Simulation summary

Q: What does HSE06 on r2SCAN+rVV10 geometries give for a monolayer of SnS$_{2}$ atop a polar Al$_{2}$Se$_{3}$ monolayer isostructural with α-In$_{2}$Se$_{3}$ (1×1/1×1 interface, polar sheet strained to commensurability, its P toward SnS$_{2}$, contact on its CN = 4 side) (remark: not checked against measurements; rough, as the gap is nearly or fully closed)?
A: The conduction band offset (SnS2's edge minus the polar layer's) is -2.134 eV and the conduction band edge of SnS2 relative to the vacuum below the polar layer is -6.875 eV.